{"compound": "CdZnSeTe", "space_group": "R3m", "system": "Ga substituting for Zn, 1 in 7", "method": "DFT-PBE", "remark": "doubtful: it includes the strain energy of another functional's geometry", "energy of substitution [eV]": 0.78}
{"compound": "hexagonal TiSeTe", "space_group": "P-6m2, No. 187", "system": "Te-site P (P_{Te}), site fraction 1/8", "method": "optB88-vdW", "remark": "doubtful: it includes the strain energy of another functional's geometry", "energy of substitution [eV]": 0.34}